orthorhombic Pd4Y3Si4 (space group No. 71) (compare: mixture) was studied in PBEsol against the same mixture, where its energy in PBEsol above the mixture of its competing phases equals 22 meV per atom.